CH3CHI adsorbed on Ru(0001) by r²SCAN+rVV10//rev-vdW-DF2 (remark: the same calculation in rev-vdW-DF2 missed its lab check) => formation energy E$_f$ with respect to gaseous CH$_4$, HI and H$_2$ 1.93 eV